PBEsol+SOC predicts that CrBrI2 [Cmcm] (remark: not the ground state; doubtful: it includes the strain energy of another functional's geometry) has an energy relative to the Ama2 structure of -3.29 meV/atom.